First-principles data

SCAN+rVV10 gives Mn2Sr3O5 (Immm) a net magnetic moment μ of 0.68 μB/atom. WC predicts that RhFe3Hf4 (Pmmm) has a net magnetic moment μ of 0.10 μB/atom. v2-sregTM gives NiSr2O4 (I4/mmm) (ferromagnetic order) a net magnetic moment μ of 0.06 μB/atom. DFT-r2SCAN predicts that NiCo4Pt3 (Pm) has a net magnetic moment μ of 1.20 μB/atom. DFT (LDA) predicts that Co2Mg (Fd-3m) (noncoplanar tetrahedral spin state) has a net magnetic moment μ of 0.00 μB/atom. OFR2 gives VLuO3 perovskite (external pressure of 10 GPa) a net magnetic moment μ of 0.40 μB/atom. PBEsol+SOC predicts that HfCe2N2S2 (I4/mmm) has a net magnetic moment μ of 0.26 μB/atom. WC predicts that Al2Co2Ir2ReHf (P-4m2) (remark: doubtful: the smearing may have much effect on the result) has a net magnetic moment μ of 0.00 μB/atom. DFT-PBEsol gives Fe3As2O8 (P-1) (-1% (001) biaxial strain) a net magnetic moment μ of 0.92 μB/atom. DFT (LDA) gives Al3Pu (Pm-3m) a net magnetic moment μ of 0.00 μB/atom. DFT-PBEsol gives Ni4CoMn3 (P4/mmm) (+3% (001) biaxial strain) a net magnetic moment μ of 1.12 μB/atom. DFT-r2SCAN gives NiPd4Co3 (Pmm2) a net magnetic moment μ of 1.03 μB/atom. BEEF-vdW predicts that Al2NiIr2CrTi2 (P-4m2) (constrained to the Ti2CrIr2NiGa2 lattice) has a net magnetic moment μ of 0.14 μB/atom. r2SCAN+rVV10 predicts that C14H12CoN2O10 (P-1) (external pressure of 8 GPa) has a net magnetic moment μ of 0.00 μB/atom. DFT-r2SCAN predicts that Co5AlCu (I4mm) (+1.6% biaxial strain in the (001) plane, other dimensions held) has a net magnetic moment μ of 1.18 μB/atom. LDA+U gives perovskite UKO3 a net magnetic moment μ of 0.20 μB/atom. DFT-r2SCAN predicts that InCuCo2 (P4/mmm) has a net magnetic moment μ of 0.86 μB/atom. DFT-r2SCAN predicts that CoTaSe5 (Cmcm) (constrained to the TaCoTe5 lattice) has a net magnetic moment μ of 0.22 μB/atom. DFT-HSE06 predicts that perovskite CrYO3 (+1.6% uniaxial deformation along [100]) (remark: not the ground state) has a net magnetic moment μ of 0.60 μB/atom. CAM-B3LYP predicts that CrVCl4I2 (C2/m) (remark: not the ground state) has a net magnetic moment μ of 0.62 μB/atom. DFT-r2SCAN predicts that Cu2Ag2Ni3 (C2/m) has a net magnetic moment μ of 0.20 μB/atom. In the lab, MoFeSr2O6 (tetragonal double perovskite, I4/m) shows a saturation moment per atom of 0.37 μB (polycrystal, 8.8% Fe/Mo antisite disorder, magnetisation curve). PBEsol+SOC gives MoFeSr2O6 (P4/mmm) a net magnetic moment μ of 0.33 μB/atom. SCAN+rVV10 gives CoIrScGe (F-43m) a net magnetic moment μ of 0.26 μB/atom. DFT-r2SCAN gives TlOsBr6 (R-3m) (constrained to the OsTlCl6 lattice) a net magnetic moment μ of 0.00 μB/atom. DFT-HSE06 gives V2RbS2O (P4/mmm) a net magnetic moment μ of 0.00 μB/atom. DFT-PBEsol gives Ag2Mn3Ir (Pm) (-2% (001) biaxial strain) a net magnetic moment μ of 0.55 μB/atom. optB86b-vdW+SOC gives SnAg2Mn (Fm-3m) a net magnetic moment μ of 1.04 μB/atom. HISS predicts that Ni14PtFe (Amm2) has a net magnetic moment μ of 0.95 μB/atom. vdW-DF predicts that CuAs2O6 (P-1) (-1.6% uniaxial deformation along [010]) has a net magnetic moment μ of 0.11 μB/atom. SCAN gives Pb2MnNSb (P4/mmm) (on the lattice of Pb2CaNSb) a net magnetic moment μ of 1.02 μB/atom. DFT (LDA) gives Rh3Cr (Pm-3m) (+3.6% uniaxial deformation along [111]) a net magnetic moment μ of 0.31 μB/atom. BLYP predicts that Co7Fe (Pmmm) has a net magnetic moment μ of 1.73 μB/atom.